Simulation summary

Task: estimate the DFT (r2SCAN) result for Ti5Cr2C7 (P-1).
Answer: magnetic moment 0.00 μB per atom

Q: What does r²SCAN+rVV10 give for ZrSe4 (P21)?
A: The magnetic moment is 0.00 μB per atom.

Q: What does DFT (r2SCAN) give for Hf3W2Tc4Zn (P4mm)?
A: The modulus of rigidity is 111 GPa and the Young's modulus of elasticity is 283 GPa.

Q: What does DFT (r2SCAN) give for Co6Ir (R-3)?
A: The cell volume per atom is 11.5 Å3/atom.